Relaxed structures from a DFT study of these cases, among others:
- the reaction NH2(surface) + HF(g) → F(surface) + NH3(g) on a rearranged form of α-cristobalite SiO2(101) with NH2, after replacing 0.6 NH2 per nm² by F
- the reaction NH2(surface) + 1/2 F2(g) → F(surface) + 1/2 N2(g) + H2(g) on a rearranged form of α-cristobalite SiO2(101) with NH2, after replacing 0.6 NH2 per nm² by F
- the reaction NH2(surface) + HF(g) → F(surface) + NH3(g) on a rearranged form of α-cristobalite SiO2(101) with NH2, after replacing 1.2 NH2 per nm² by F
- the reaction NH2(surface) + 1/2 F2(g) → F(surface) + 1/2 N2(g) + H2(g) on a rearranged form of α-cristobalite SiO2(101) with NH2, after replacing 1.2 NH2 per nm² by F
- the reaction NH2(surface) + HF(g) → F(surface) + NH3(g) on a rearranged form of α-cristobalite SiO2(101) with NH2, after replacing 2.5 NH2 per nm² by F
- the reaction NH2(surface) + 1/2 F2(g) → F(surface) + 1/2 N2(g) + H2(g) on a rearranged form of α-cristobalite SiO2(101) with NH2, after replacing 2.5 NH2 per nm² by F
- the reaction NH2(surface) + HF(g) → F(surface) + NH3(g) on a rearranged form of α-cristobalite SiO2(101) with NH2, after replacing 3.7 NH2 per nm² by F
- the reaction NH2(surface) + 1/2 F2(g) → F(surface) + 1/2 N2(g) + H2(g) on a rearranged form of α-cristobalite SiO2(101) with NH2, after replacing 3.7 NH2 per nm² by F

They can include metastable forms and reference structures, such as a clean host or a free molecule. Learned potentials proposed many of the starting structures, and made any amorphous part.

The surface at one coverage (FH22N7O56Si32), relaxed in r2SCAN+rVV10 with the first 40 atoms held:
118
Lattice="12.8567 0 0 -2.0524 12.6918 0 0 0 29" pbc="T T F"
H 7.08 2.814 2
H 3.353 5.987 2
H -0.375 9.16 2
H 8.755 12.333 2
H 1.73 0.184 2.474
H 10.859 3.357 2.474
H 7.132 6.53 2.474
H 3.405 9.703 2.474
O 5.86 1.102 3.332
O 2.133 4.275 3.332
O 11.262 7.448 3.332
O 7.535 10.621 3.332
Si 6.589 2.542 3.355
Si 2.862 5.715 3.355
Si -0.866 8.888 3.355
Si 8.264 12.061 3.355
Si 2.254 0.295 3.843
O 9.267 0.518 3.774
Si 11.383 3.467 3.843
O 5.539 3.691 3.774
Si 7.656 6.64 3.843
O 1.812 6.864 3.774
Si 3.929 9.813 3.843
O 10.941 10.037 3.774
O 0 2.816 3.898
O 9.129 5.989 3.898
O 5.402 9.162 3.898
O 1.675 12.335 3.898
Si 5.232 0.017 4.345
O 2.383 1.84 4.29
Si 1.505 3.19 4.345
O 11.512 5.013 4.29
Si 10.634 6.363 4.345
O 7.785 8.186 4.29
Si 6.907 9.536 4.345
O 4.058 11.358 4.29
O 7.806 2.577 4.414
O 4.078 5.75 4.414
O 0.351 8.923 4.414
O 9.481 12.096 4.414
Si 9.104 1.718 4.849
Si 5.377 4.891 4.85
Si 1.649 8.064 4.85
Si 10.781 11.24 4.845
O 10.406 2.674 4.862
O 6.678 5.849 4.863
O 2.953 9.019 4.863
O -0.774 12.194 4.863
O 5.264 0.651 5.827
O 1.536 3.825 5.826
O 10.645 6.992 5.833
O 6.936 10.159 5.835
O 8.924 1.12 6.339
O 5.196 4.305 6.346
O 1.461 7.487 6.349
O 10.601 10.664 6.345
Si 4.633 0.416 7.288
O 0.106 2.183 7.295
Si 0.903 3.595 7.287
O 9.234 5.346 7.318
Si 10.033 6.752 7.305
O 5.507 8.507 7.301
Si 6.286 9.926 7.287
O 1.803 11.685 7.298
O 3.586 1.594 7.637
O -0.13 4.784 7.638
O 5.259 11.115 7.643
O 9.006 7.95 7.677
Si 8.974 1.703 7.851
O 8.102 3.056 7.92
Si 5.257 4.863 7.866
Si 1.521 8.05 7.867
Si 10.682 11.25 7.852
O 4.387 6.222 7.962
O 0.661 9.412 7.974
O 9.802 12.594 7.963
O 10.478 2.058 8.321
O 6.755 5.217 8.346
O 3.029 8.4 8.331
O -0.674 11.594 8.323
O 5.809 0.441 8.393
Si 11.982 1.468 8.373
O 2.082 3.61 8.389
Si 8.259 4.605 8.391
O 11.222 6.79 8.393
Si 4.522 7.782 8.37
O 7.462 9.937 8.404
Si 0.822 10.974 8.378
O 8.367 0.576 8.847
Si 3.376 2.714 8.789
Si -0.341 5.895 8.798
Si 8.806 9.124 8.753
O 10.067 10.118 8.84
Si 5.056 12.244 8.791
O 4.637 3.739 8.854
O 0.917 6.926 8.862
N -0.243 1.811 9.921
N 8.899 4.87 9.928
N 5.145 8.117 9.929
N 1.455 11.316 9.924
H 0.757 1.699 10.069
H 9.898 4.862 10.097
H 6.116 7.893 10.106
H 2.458 11.215 10.069
F 8.606 8.5 10.193
H 3.338 0.917 10.296
N 3.092 1.903 10.254
H -0.388 4.091 10.301
N -0.615 5.081 10.259
H 5.045 10.455 10.304
N 4.78 11.435 10.26
H 12.1 1.477 10.723
H 4.584 7.825 10.717
H 0.95 10.97 10.728
H 8.369 4.684 10.763
H 3.257 2.362 11.136
H -0.484 5.537 11.147
H 4.962 11.899 11.137

The surface at one coverage (F2H20N6O56Si32), relaxed in r2SCAN+rVV10 with the first 40 atoms held:
116
Lattice="12.8567 0 0 -2.0524 12.6918 0 0 0 29" pbc="T T F"
H 7.08 2.814 2
H 3.353 5.987 2
H -0.375 9.16 2
H 8.755 12.333 2
H 1.73 0.184 2.474
H 10.859 3.357 2.474
H 7.132 6.53 2.474
H 3.405 9.703 2.474
O 5.86 1.102 3.332
O 2.133 4.275 3.332
O 11.262 7.448 3.332
O 7.535 10.621 3.332
Si 6.589 2.542 3.355
Si 2.862 5.715 3.355
Si -0.866 8.888 3.355
Si 8.264 12.061 3.355
Si 2.254 0.295 3.843
O 9.267 0.518 3.774
Si 11.383 3.467 3.843
O 5.539 3.691 3.774
Si 7.656 6.64 3.843
O 1.812 6.864 3.774
Si 3.929 9.813 3.843
O 10.941 10.037 3.774
O 0 2.816 3.898
O 9.129 5.989 3.898
O 5.402 9.162 3.898
O 1.675 12.335 3.898
Si 5.232 0.017 4.345
O 2.383 1.84 4.29
Si 1.505 3.19 4.345
O 11.512 5.013 4.29
Si 10.634 6.363 4.345
O 7.785 8.186 4.29
Si 6.907 9.536 4.345
O 4.058 11.358 4.29
O 7.806 2.577 4.414
O 4.078 5.75 4.414
O 0.351 8.923 4.414
O 9.481 12.096 4.414
Si 9.103 1.719 4.85
Si 5.375 4.891 4.848
Si 10.779 11.24 4.847
O 10.406 2.674 4.863
O 6.679 5.848 4.866
Si 1.648 8.065 4.851
O 2.955 9.015 4.866
O -0.773 12.192 4.864
O 5.274 0.652 5.823
O 1.547 3.831 5.822
O 10.656 6.996 5.83
O 6.94 10.154 5.838
O 8.904 1.136 6.34
O 5.17 4.31 6.34
O 1.435 7.494 6.347
O 10.578 10.668 6.343
Si 4.678 0.425 7.302
O 0.163 2.178 7.312
Si 0.948 3.592 7.296
O 9.291 5.327 7.332
Si 10.08 6.736 7.309
O 5.579 8.508 7.349
Si 6.335 9.942 7.317
O 1.854 11.694 7.332
O 3.65 1.625 7.632
O -0.074 4.793 7.64
O 9.048 7.925 7.695
O 5.326 11.137 7.675
Si 9.486 1.293 7.842
Si 5.754 4.463 7.84
Si -1.687 10.858 7.837
O 10.962 0.649 7.942
O 7.226 3.82 7.945
Si 1.999 7.667 7.852
O 3.475 7.008 7.951
O -0.226 10.194 7.953
O 5.88 6.031 8.25
O 9.608 2.85 8.272
Si 4.993 7.371 8.321
O 2.131 9.215 8.287
O -1.57 12.407 8.274
O 5.875 0.465 8.383
Si 12.47 1.082 8.369
O 2.142 3.609 8.383
Si 8.744 4.212 8.373
O 11.273 6.769 8.391
O 7.538 9.95 8.408
Si 1.292 10.6 8.385
Si 3.449 2.742 8.797
Si -0.273 5.906 8.807
Si 8.874 9.123 8.755
O 10.156 10.084 8.841
Si 5.114 12.283 8.828
O 8.499 0.518 8.855
O 4.759 3.701 8.86
O 1.025 6.876 8.871
F 5.068 7.916 9.806
N -0.197 1.737 9.93
N 1.486 11.246 9.945
N 8.943 4.831 9.952
H -0.382 2.728 10.062
H 8.605 5.767 10.138
H 1.317 12.238 10.085
F 8.684 8.486 10.193
N 3.203 2.008 10.309
N -0.516 5.163 10.318
N 4.815 11.693 10.381
H 3.878 11.335 10.531
H 2.24 1.925 10.612
H 11.372 5.085 10.607
H 12.315 1.211 10.719
H 8.686 4.225 10.72
H 1.166 10.717 10.742
H 5.502 11.115 10.841
H 3.829 2.2 11.073
H 0.079 5.42 11.09

The surface at one coverage (F4H16N4O56Si32), relaxed in r2SCAN+rVV10 with the first 40 atoms held:
112
Lattice="12.8567 0 0 -2.0524 12.6918 0 0 0 29" pbc="T T F"
H 7.08 2.814 2
H 3.353 5.987 2
H -0.375 9.16 2
H 8.755 12.333 2
H 1.73 0.184 2.474
H 10.859 3.357 2.474
H 7.132 6.53 2.474
H 3.405 9.703 2.474
O 5.86 1.102 3.332
O 2.133 4.275 3.332
O 11.262 7.448 3.332
O 7.535 10.621 3.332
Si 6.589 2.542 3.355
Si 2.862 5.715 3.355
Si -0.866 8.888 3.355
Si 8.264 12.061 3.355
Si 2.254 0.295 3.843
O 9.267 0.518 3.774
Si 11.383 3.467 3.843
O 5.539 3.691 3.774
Si 7.656 6.64 3.843
O 1.812 6.864 3.774
Si 3.929 9.813 3.843
O 10.941 10.037 3.774
O 0 2.816 3.898
O 9.129 5.989 3.898
O 5.402 9.162 3.898
O 1.675 12.335 3.898
Si 5.232 0.017 4.345
O 2.383 1.84 4.29
Si 1.505 3.19 4.345
O 11.512 5.013 4.29
Si 10.634 6.363 4.345
O 7.785 8.186 4.29
Si 6.907 9.536 4.345
O 4.058 11.358 4.29
O 7.806 2.577 4.414
O 4.078 5.75 4.414
O 0.351 8.923 4.414
O 9.481 12.096 4.414
Si 9.104 1.72 4.843
Si 1.649 8.065 4.846
Si 10.779 11.24 4.845
O 10.406 2.676 4.866
Si 5.376 4.892 4.85
O 6.683 5.844 4.864
O 2.952 9.021 4.865
O -0.772 12.19 4.866
O 5.264 0.635 5.837
O 1.552 3.819 5.825
O 10.668 6.984 5.839
O 6.934 10.166 5.833
O 8.901 1.128 6.33
O 5.179 4.31 6.342
O 1.431 7.488 6.335
O 10.571 10.662 6.338
Si 4.67 0.412 7.32
O 0.175 2.16 7.318
Si 0.96 3.576 7.303
O 9.32 5.29 7.302
Si 10.095 6.711 7.32
O 5.583 8.452 7.28
Si 6.342 9.871 7.303
O 1.861 11.67 7.344
O -0.06 4.776 7.65
O 3.661 1.602 7.693
O 9.058 7.886 7.716
O 5.307 11.049 7.711
Si 9.509 1.28 7.82
Si 5.747 4.469 7.848
Si 2.037 7.633 7.827
Si -1.707 10.839 7.836
O 10.975 0.629 7.919
O 7.221 3.801 7.949
O 3.51 6.998 7.896
O -0.242 10.166 7.94
O 9.63 2.838 8.246
Si 8.739 4.174 8.304
O 5.905 6.02 8.27
O 2.165 9.198 8.25
Si 1.276 10.535 8.32
O -1.565 12.383 8.276
O 5.884 0.414 8.398
Si 12.482 1.062 8.372
O 2.148 3.605 8.391
O 11.268 6.718 8.427
Si 5.017 7.372 8.368
O 7.546 9.915 8.385
O 8.503 0.509 8.825
Si 3.448 2.748 8.846
Si -0.249 5.889 8.818
O 1.045 6.867 8.842
Si 8.87 9.089 8.771
O 10.151 10.058 8.837
Si 5.149 12.259 8.761
O 4.768 3.69 8.858
F 8.841 4.748 9.775
F 1.342 11.086 9.801
N -0.211 1.704 9.934
N 5.1 7.944 9.949
H -0.43 2.683 10.086
F 8.671 8.489 10.215
H 4.718 8.831 10.237
F 4.951 11.648 10.204
N -0.47 5.163 10.339
N 3.159 2.173 10.401
H 2.243 1.779 10.574
H 5.805 7.611 10.586
H 12.363 1.15 10.729
H 11.514 5.324 10.819
H 3.877 1.687 10.915
H 0.302 5.155 10.988

The surface at one coverage (F6H12N2O56Si32), relaxed in r2SCAN+rVV10 with the first 40 atoms held:
108
Lattice="12.8567 0 0 -2.0524 12.6918 0 0 0 29" pbc="T T F"
H 7.08 2.814 2
H 3.353 5.987 2
H -0.375 9.16 2
H 8.755 12.333 2
H 1.73 0.184 2.474
H 10.859 3.357 2.474
H 7.132 6.53 2.474
H 3.405 9.703 2.474
O 5.86 1.102 3.332
O 2.133 4.275 3.332
O 11.262 7.448 3.332
O 7.535 10.621 3.332
Si 6.589 2.542 3.355
Si 2.862 5.715 3.355
Si -0.866 8.888 3.355
Si 8.264 12.061 3.355
Si 2.254 0.295 3.843
O 9.267 0.518 3.774
Si 11.383 3.467 3.843
O 5.539 3.691 3.774
Si 7.656 6.64 3.843
O 1.812 6.864 3.774
Si 3.929 9.813 3.843
O 10.941 10.037 3.774
O 0 2.816 3.898
O 9.129 5.989 3.898
O 5.402 9.162 3.898
O 1.675 12.335 3.898
Si 5.232 0.017 4.345
O 2.383 1.84 4.29
Si 1.505 3.19 4.345
O 11.512 5.013 4.29
Si 10.634 6.363 4.345
O 7.785 8.186 4.29
Si 6.907 9.536 4.345
O 4.058 11.358 4.29
O 7.806 2.577 4.414
O 4.078 5.75 4.414
O 0.351 8.923 4.414
O 9.481 12.096 4.414
Si 9.104 1.719 4.845
Si 5.377 4.893 4.847
Si 1.649 8.065 4.845
Si 10.779 11.239 4.847
O 10.406 2.676 4.866
O 6.683 5.844 4.865
O 2.951 9.022 4.866
O -0.771 12.19 4.865
O 5.262 0.636 5.839
O 1.541 3.821 5.831
O 10.664 6.983 5.839
O 6.943 10.167 5.831
O 8.895 1.134 6.333
O 5.178 4.307 6.336
O 1.44 7.48 6.333
O 10.58 10.652 6.336
Si 4.717 0.351 7.328
O 0.229 2.077 7.271
Si 0.973 3.505 7.307
O 9.382 5.258 7.327
Si 10.119 6.696 7.328
O 5.632 8.422 7.27
Si 6.375 9.851 7.307
O 1.927 11.604 7.328
O -0.076 4.661 7.73
O 5.326 11.007 7.73
Si 9.532 1.258 7.815
O 3.67 1.501 7.753
Si 5.782 4.458 7.829
Si 2.077 7.604 7.816
O 9.072 7.846 7.753
Si -1.673 10.804 7.829
O 11.006 0.626 7.856
O 7.25 3.783 7.898
O 3.551 6.972 7.856
O -0.205 10.129 7.898
O 9.648 2.809 8.273
Si 8.759 4.148 8.314
O 5.938 5.999 8.275
O 2.194 9.155 8.273
Si 1.304 10.494 8.314
O -1.517 12.344 8.275
O 5.936 0.387 8.387
Si 12.506 1.007 8.359
O 2.188 3.559 8.372
O 11.338 6.733 8.387
Si 5.051 7.353 8.358
O 7.59 9.905 8.372
O 8.551 0.462 8.822
Si 3.496 2.724 8.79
O 4.796 3.668 8.832
Si -0.212 5.878 8.778
O 1.096 6.808 8.822
Si 8.898 9.07 8.79
O 10.198 10.014 8.832
Si 5.191 12.224 8.778
F 8.797 4.723 9.781
F 1.342 11.069 9.781
N 12.574 1.589 9.932
N 5.118 7.934 9.933
F 3.282 2.152 10.239
H 12.162 2.457 10.235
F -0.42 5.278 10.219
F 8.684 8.497 10.239
H 4.703 8.8 10.235
F 4.982 11.624 10.219
H 0.349 1.206 10.614
H 5.76 7.559 10.61

The surface at one coverage (F8H8O56Si32), relaxed in r2SCAN+rVV10 with the first 40 atoms held:
104
Lattice="12.8567 0 0 -2.0524 12.6918 0 0 0 29" pbc="T T F"
H 7.08 2.814 2
H 3.353 5.987 2
H -0.375 9.16 2
H 8.755 12.333 2
H 1.73 0.184 2.474
H 10.859 3.357 2.474
H 7.132 6.53 2.474
H 3.405 9.703 2.474
O 5.86 1.102 3.332
O 2.133 4.275 3.332
O 11.262 7.448 3.332
O 7.535 10.621 3.332
Si 6.589 2.542 3.355
Si 2.862 5.715 3.355
Si -0.866 8.888 3.355
Si 8.264 12.061 3.355
Si 2.254 0.295 3.843
O 9.267 0.518 3.774
Si 11.383 3.467 3.843
O 5.539 3.691 3.774
Si 7.656 6.64 3.843
O 1.812 6.864 3.774
Si 3.929 9.813 3.843
O 10.941 10.037 3.774
O 0 2.816 3.898
O 9.129 5.989 3.898
O 5.402 9.162 3.898
O 1.675 12.335 3.898
Si 5.232 0.017 4.345
O 2.383 1.84 4.29
Si 1.505 3.19 4.345
O 11.512 5.013 4.29
Si 10.634 6.363 4.345
O 7.785 8.186 4.29
Si 6.907 9.536 4.345
O 4.058 11.358 4.29
O 7.806 2.577 4.414
O 4.078 5.75 4.414
O 0.351 8.923 4.414
O 9.481 12.096 4.414
Si 9.107 1.725 4.848
Si 5.38 4.898 4.848
Si 1.653 8.071 4.848
Si 10.782 11.244 4.848
O 10.416 2.662 4.857
O 6.689 5.835 4.857
O 2.961 9.008 4.857
O -0.766 12.181 4.857
O 5.268 0.631 5.832
O 1.541 3.803 5.832
O 10.67 6.977 5.832
O 6.943 10.15 5.832
O 8.921 1.139 6.335
O 5.194 4.312 6.335
O 1.467 7.485 6.335
O 10.597 10.658 6.335
F 12.616 1.239 6.631
F 8.888 4.415 6.628
F 5.162 7.588 6.628
F 1.435 10.761 6.627
Si 5.262 0.955 7.404
Si 1.535 4.128 7.404
Si 10.664 7.301 7.404
Si 6.937 10.474 7.404
Si 8.231 0.664 7.707
O 4.329 2.232 7.706
Si 4.504 3.837 7.707
O 0.602 5.405 7.706
Si 0.777 7.01 7.707
O 9.731 8.578 7.706
Si 9.906 10.183 7.707
O 6.004 11.751 7.706
O 6.764 1.31 7.884
O 3.036 4.483 7.884
O -0.691 7.656 7.884
O 8.439 10.829 7.884
Si 0.232 1.448 8.125
Si 9.361 4.621 8.123
Si 5.635 7.794 8.123
Si 1.907 10.967 8.121
O 0.954 2.872 8.233
O 10.083 6.045 8.233
O 6.357 9.218 8.233
O 2.629 12.391 8.233
O 1.256 0.272 8.512
O 10.385 3.444 8.509
O 6.657 6.617 8.508
O 2.931 9.79 8.507
O 9.155 1.125 8.945
O 5.427 4.298 8.945
O 1.7 7.471 8.945
O 10.829 10.644 8.945
O 11.802 1.338 9.084
O 8.075 4.509 9.081
O 4.348 7.683 9.081
O 0.62 10.854 9.079
Si 2.937 8.411 9.349
Si 10.39 2.065 9.351
Si 6.664 5.237 9.35
Si -0.79 11.582 9.351
F 10.273 2.373 10.883
F 6.548 5.545 10.882
F 2.821 8.719 10.882
F -0.904 11.886 10.884
